An O atom (bonded to 1 In and 2 Ga; 3.17 Å from the defect) at an O vacancy holding one H (charge -1; as H on metal; the missing O was bonded to 2 In and 1 Ga; nearest metals Ga at 1.7 Å, In at 1.8 Å, In at 2.2 Å, Ga at 3.3 Å and Zn at 3.5 Å) in InGaZnO4 (amorphous, quench rate = 3 K/ps) was studied in LAK on r2SCAN geometries (remark: such values missed their lab check; a learned potential made the glass; it may ionize in a larger cell; metals trap two of the electrons, and in HSE06 such forms are almost never as stable as charge +1), where its ¹⁷O NMR quadrupolar coupling parameter C_Q equals 5.23 MHz.
An O atom (bonded to 1 In, 1 Ga and 1 Zn at 1.83 to 2.09 Å) in amorphous InGaZnO_x (In/Ga/Zn molar ratio 2/1/1) (defect-free, melt-quenched sample 1) was studied in r2SCAN with semicore states (remark: such values missed their lab check; a learned potential made the glass), where its ¹⁷O NMR quadrupolar coupling parameter C_Q equals 5.19 MHz.